Simulation summary

| Compound | Space group | System | Theory | Remark | Result |
|---|---|---|---|---|---|
| CaMgGe | F-43m | biaxially strained by -2% in the (111) plane | PBE+D3 | - | E(ε) − E(0) 5.482 meV atom⁻¹; mean in-plane normal stress in the tension-positive convention -1.776 GPa |
| laitakarite (Bi4Se3) | - | biaxially strained by -0.8% in the (0001) plane | GFN1-xTB (tight binding) | - | E(ε) − E(0) 0.776 meV atom⁻¹; mean in-plane normal stress in the tension-positive convention -0.564 GPa |
| rhombohedral graphite (carbon) | - | biaxially strained by +1% in the (0001) plane | DFT-LDA | - | E(ε) − E(0) 5.290 meV atom⁻¹; mean in-plane normal stress in the tension-positive convention 12.90 GPa |
| KLiTa2O6 | R3 | +3% uniaxial strain along [0001] | GGA-PBEsol | - | E(ε) − E(0) 6.501 meV atom⁻¹; uniaxial normal stress (compression negative) 5.868 GPa |
| YCl (yttrium monochloride) | - | two-dimensional crystal, biaxially strained in plane by +1.2% | PET-OMat-S (machine-learned potential) | - | E(ε) − E(0) 2.033 meV atom⁻¹; average in-plane stress (tensile positive) 0.880 N/m |
| Hf2CoNi3Si4 | C222 | biaxially strained by -2.25% in the (100) plane | SevenNet-l3i5 (machine-learned potential) | - | E(ε) − E(0) 11.87 meV atom⁻¹; mean in-plane normal stress in the tension-positive convention -6.166 GPa |
| A15 Ta3Au | - | biaxially strained by -0.75% in the (001) plane | EAM (force field) | - | E(ε) − E(0) 2.075 meV atom⁻¹; mean in-plane normal stress in the tension-positive convention -2.356 GPa |
| In6As5N | P31m | biaxially strained by +2.4% in the (0001) plane | GFN1-xTB (tight binding) | - | E(ε) − E(0) 8.105 meV atom⁻¹; mean in-plane normal stress in the tension-positive convention 2.098 GPa |
| Ba2TiSi2O8 | P4bm | biaxially strained by -1.5% in the (100) plane | rigid-ion Morse (force field) | - | E(ε) − E(0) 2.670 meV atom⁻¹; mean in-plane normal stress in the tension-positive convention -1.993 GPa |
| 2H-tungsten diselenide | - | biaxially strained by +2.4% in the (0001) plane | PBE+D3(BJ) | - | E(ε) − E(0) 15.61 meV atom⁻¹; mean in-plane normal stress in the tension-positive convention 5.112 GPa |
| 2H-silicon carbide | - | biaxially strained by +1% in the (0001) plane | GGA-PBE | - | E(ε) − E(0) 3.695 meV atom⁻¹; mean in-plane normal stress in the tension-positive convention 5.611 GPa |
| MgCd2ZnO4 | Pm | [100]–[010] shear strain: +3.6% | GGA-PBEsol | - | E(ε) − E(0) 1.377 meV atom⁻¹; τ 0.949 GPa |
| Sc2Ge2Te5 | P-3m1 | biaxially strained by +3% in the (0001) plane | rev-vdW-DF2 | - | E(ε) − E(0) 12.67 meV atom⁻¹; mean in-plane normal stress in the tension-positive convention 2.295 GPa |
| t-selenium | - | biaxially strained by +0.8% in the (0001) plane | PET-MAD-S 1.6+D3(BJ) (machine-learned potential) | doubtful: it relaxed to a cell whose proportions differ from the given one's by over 8% | E(ε) − E(0) 0.233 meV atom⁻¹; mean in-plane normal stress in the tension-positive convention 0.143 GPa |
| ScInBi2O6 | R3 | +6.75% shear strain between [0001] and [11-20] | SevenNet-l3i5 (machine-learned potential) | - | E(ε) − E(0) 8.595 meV atom⁻¹; τ 2.789 GPa |
| WMoS2Se2 | P-3m1 | +1% uniaxial strain along [1-100], other dimensions held | PET-MAD-S 1.6+D3(BJ) (machine-learned potential) | - | E(ε) − E(0) 1.248 meV atom⁻¹; uniaxial normal stress (compression negative) 2.030 GPa |
| RuWO5 | I4mm | [100]–[001] shear strain: +0.75% | PET-OMat-S (machine-learned potential) | - | E(ε) − E(0) 0.080 meV atom⁻¹; τ 0.156 GPa |
| SnGeSb4Te8 | C2/m | biaxially strained by +2% in the (100) plane | rev-vdW-DF2 | - | E(ε) − E(0) 5.152 meV atom⁻¹; mean in-plane normal stress in the tension-positive convention 1.280 GPa |
| TiWNi4 | C2/m | biaxially strained by -2% in the (010) plane | MACE-MPA-0 (machine-learned potential) | - | E(ε) − E(0) 7.682 meV atom⁻¹; mean in-plane normal stress in the tension-positive convention -4.800 GPa |
| Hf2NbN3 | P-3m1 | +4.5% [0001] uniaxial strain, lateral dimensions fixed | GGA-PBE | doubtful | E(ε) − E(0) 29.06 meV atom⁻¹ |
| TiSiO4 (titanium orthosilicate) | P-6m2 | +1% [11-20] uniaxial strain, lateral dimensions fixed | PET-OMat-S (machine-learned potential) | - | E(ε) − E(0) 0.985 meV atom⁻¹; uniaxial normal stress (compression negative) 1.501 GPa |
| PtPdSi2 | Pmc21 | +2% uniaxial deformation along [001] | PET-MAD-S 1.6 (machine-learned potential) | - | E(ε) − E(0) 2.487 meV atom⁻¹; uniaxial normal stress (compression negative) 2.621 GPa |
| HfZrS4 | - | two-dimensional crystal, uniaxial strain of +3% in the sheet plane, transverse to the shortest primitive vector, no Poisson relaxation | PET-OMAD-S (machine-learned potential) | - | E(ε) − E(0) 7.415 meV atom⁻¹; uniaxial stress as force per unit width (positive for tension) 2.060 N/m |
| YScTa2O8 | P2 | +2% [010] uniaxial strain, lateral dimensions fixed | MACE-MPA-0 (machine-learned potential) | - | E(ε) − E(0) 3.023 meV atom⁻¹; uniaxial normal stress (compression negative) 3.839 GPa |
| calcite-type cadmium carbonate | - | biaxially strained by -3.6% in the (10-10) plane | r²SCAN | - | E(ε) − E(0) 12.75 meV atom⁻¹; mean in-plane normal stress in the tension-positive convention -4.984 GPa |
| La2Ni8AlGa | P-6m2 | [1-100]–[0001] shear strain: +4.5% | PET-OMat-S (machine-learned potential) | - | E(ε) − E(0) 5.108 meV atom⁻¹; τ 2.420 GPa |
| Fe3Co2Ni | P4/mmm | biaxially strained by +1% in the (100) plane | MACE-MPA-0 (machine-learned potential) | - | E(ε) − E(0) 1.339 meV atom⁻¹; mean in-plane normal stress in the tension-positive convention 1.882 GPa |
| Pb2HfTiO6 | Pmm2 | (001)-plane biaxial strain: +1.6%, cell clamped out of plane | GGA-PBE | - | E(ε) − E(0) 6.102 meV atom⁻¹; mean in-plane normal stress in the tension-positive convention 4.591 GPa |
| berlinite (aluminum phosphate) | - | -1.5% uniaxial deformation along [11-20] | DFT-LDA | - | E(ε) − E(0) 0.488 meV atom⁻¹; uniaxial normal stress (compression negative) -0.828 GPa |
| A15 Nb3Rh | - | +3% [110] uniaxial strain, lateral dimensions fixed | PET-OMAD-S (machine-learned potential) | - | E(ε) − E(0) 12.18 meV atom⁻¹; uniaxial normal stress (compression negative) 7.634 GPa |
| TiSi2O6 | C222 | -1.6% uniaxial strain along [010] | PET-OMat-S (machine-learned potential) | - | E(ε) − E(0) 1.031 meV atom⁻¹; uniaxial normal stress (compression negative) -1.256 GPa |
| ZnGeN2 (zinc germanium nitride) | R-3m | biaxially strained by +1% in the (10-10) plane | GGA-PBEsol | - | E(ε) − E(0) 2.528 meV atom⁻¹; mean in-plane normal stress in the tension-positive convention 4.228 GPa |